DFT results

We ran HSE06 hybrid DFT on TlBiMnCl<sub>6</sub> (P-31c, No. 163) and found that its maximum absolute site-projected moment within Mn spheres is 4.51 Bohr magnetons.